{"compound": "Ta migration along the hcp Ru (10-12)[1-210] symmetric tilt GB", "method": "DFT-PBEsol", "remark": "the same calculation in r2SCAN missed its lab check", "migration barrier of the pair of substitutional Ta and a vacancy on Ru sites (along [1-210]) [eV]": 2.57, "migration barrier of the pair of substitutional Ta and a vacancy on Ru sites (along [10-1-1]) [eV]": 3.13}